Computed values

RPBE//r2SCAN+rVV10 predicts that the reaction C11H19O2* + H2 → Hthd + H* at a full inhibitor layer of 2,2,6,6-tetramethyl-3,5-heptanedione (enol) (bound by Hthd → C11H19O2* + ½ H2; 1.9 per nm²) on clean Ru(0001) (1.57 nm² surface unit cell) (remark: r2SCAN+rVV10 missed its lab check on layers' densities and losses) has a reaction energy from the separated reactants to the adsorbed products of -0.07 eV, a ΔE, separated reactants → separated products of -3.13 eV, an overall reaction energy, separated reactants to separated products (annealed surface) of -3.34 eV and a desorption energy E_des of the gas-phase product of -3.06 eV.

r2SCAN+rVV10 gives the reaction O-H* + HfCp(NMe2)3 → O-Hf(C5H5)(NMe2)2* + HNMe2 (HfCp(NMe2)3 = (cyclopentadienyl)tris(dimethylamido)hafnium) on HfO2(-111) (monoclinic, hydroxylated, terminal OH 2.3/nm², bridging OH 2.3/nm²) (1.31 nm² surface unit cell) (remark: not checked against measurements) a reaction energy from the separated reactants to the adsorbed products of -1.67 eV, a ΔE, separated reactants → separated products of -0.88 eV and a desorption energy E_des of the gas-phase product of 0.79 eV.

optB88-vdW//r2SCAN+rVV10 predicts that the reaction Ru(cymene)(chd) → Ru(chd)* + cymene* (Ru(cymene)(chd) = (1,3-cyclohexadiene)(p-cymene)ruthenium) at a full inhibitor layer of bis(dimethylamino)dimethylsilane (bound by SiMe2(NMe2)2 → SiC4H12N* + C2H6N*; 1.1 per nm²), less one molecule per cell, on bare (100) face of TiN (1.78 nm² surface unit cell) (remark: not checked against measurements) has a reaction energy from the separated reactants to the adsorbed products of -1.93 eV.

r2SCAN+rVV10 predicts that the reaction [C6H6N]* + SiH2(NEt2)2 → NEt2* + [C6H6N]SiH2(NEt2) (SiH2(NEt2)2 = bis(diethylamino)silane) at a full inhibitor layer of aniline (bound by aniline → C6H6N* + ½ H2; 5.4 per nm²) on clean Cu(111) (1.48 nm² surface unit cell) (remark: not checked against measurements; a surface atom is drawn up, over an unknown barrier) has a reaction energy from the separated reactants to the adsorbed products of 2.14 eV.

ωB97M-V//r2SCAN+rVV10 predicts that the reaction RuCpEt(CO)2 → Ru(C5H5)Et(CO)* + CO (RuCpEt(CO)2 = dicarbonyl(cyclopentadienyl)(ethyl)ruthenium) at a full inhibitor layer of acetic acid (bound by AcOH + OH* → C2H3O2* + H2O; 3.4 per nm²) on a-SiO2 (4.1 OH/nm²) (1.45 nm² surface unit cell) (remark: not checked against measurements; one patch of a glass that a learned potential made; the slab has a lower form) has a reaction energy from the separated reactants to the adsorbed products of 0.95 eV.

optB88-vdW//r2SCAN+rVV10 gives the reaction [C4H9S]* + MoOF4 → F* + [C4H9S]MoOF3* at a full inhibitor layer of butanethiol (bound by BuSH → C4H9S* + ½ H2; 6.1 per nm²) on clean W(110) (1.48 nm² surface unit cell) (remark: not checked against measurements) a reaction energy from the separated reactants to the adsorbed products of -0.97 eV.

HSE06-D3(BJ)//r2SCAN+rVV10 gives the reaction [C5H4N]H* + HfCl4 → [C5H4N]HfCl3* + HCl at a full inhibitor layer of pyridine (bound by pyridine → C5H4N* + H*; 2.0 per nm²), less one molecule per cell, on a-MoO3 with 4.1 OH/nm² (Mo native oxide model) (1.46 nm² surface unit cell) (remark: not checked against measurements; one patch of a glass that a learned potential made) a reaction energy from the separated reactants to the adsorbed products of 0.43 eV.